Simulation summary

1. Y3Sc2InN6 in Cmmm: r2SCAN meta-GGA formation energy from the elements -1.6 eV atom⁻¹
2. LaMnF5 in C2/c, substitutional Fe impurity at the Mn site (FeMn), 1 in 4: PBEsol+U (remark: not the ground state) net magnetic moment of the simulation cell (spin only) 19 μ_B, largest on-site spin moment 4.696 μ_B
3. Fe2Pd8Au in C2/m: DFT (PBEsol) (remark: without LO-TO splitting) ω_max(Γ) 223 1/cm
4. CuAuF5 in C2/c, neutral F-site vacancy (VF) (next to 1 Au), 28-atom cell, from the pure elements: r2SCAN meta-GGA (remark: doubtful: it includes the strain energy of another functional's geometry) ΔEf 2.3 eV
5. CaCoNiSi2 in I-4m2, neutral Ca vacancy, 25-atom cell: HSE06 hybrid DFT near-Fermi-level density of states (DOS, window half-width ≈ 0.4 eV) 0.413 states/eV per atom
6. Sb3AsS6 in Pmc21, sheet, 2 layers: HISS (remark: doubtful) conduction band minimum below the vacuum level 4.7 eV
7. PtSSe in Cm, 2D form, 2 layers: rVV10 calculated band gap 0.5 eV
8. YScAlInN4 in P2/m: PET-OMat-S+D3(BJ) (machine-learned potential) transverse elastic wave velocity in the polycrystal 4.281 km/s, Debye temperature derived from elastic moduli 626.0 K